Compound & Symmetry & Method & Result \\
\hline
PdPtGa4 & P4/mmm & DFT (r2SCAN) & stiffness matrix element C11 157 GPa; stiffness matrix element C12 97.1 GPa; stiffness matrix element C13 113 GPa; stiffness matrix element C33 140 GPa; stiffness matrix element C44 27.3 GPa; stiffness matrix element C66 13.1 GPa \\
NiBa3Sb2O9 & P6_3/mmc & r2SCAN+U & conduction-band effective mass parallel to the ab plane 0.39 mₑ; electron m* (∥ c) 0.36 mₑ \\